| crystal | space group | case | functional | result |
|---|---|---|---|---|
| Ir | #225 | Pd solute substituting for Ir at the 60° dislocation with Burgers vector 1/2⟨110⟩, Burgers vector b = 1/2⟨110⟩, ξ = ⟨110⟩, glide on (111), linear defect density of 1 per 8.1 Å | DFT (PBEsol) | Pd nearest-neighbour distance in bulk 2.73 Å; Löwdin charge of Pd in the bulk 0.24 e |
| Co | #194 | Pd substituting for Co at the basal ⟨a⟩ edge dislocation, 1/3⟨11-20⟩(0001) slip system, line direction ξ = ⟨1-100⟩, 1 defect per 8.7 Å of line length | RPBE | Pd nearest-neighbour distance in bulk 2.56 Å; Löwdin charge of Pd in the bulk 0.00 e; Hirshfeld magnetic moment of Pd in the bulk 0.30 Bohr magnetons |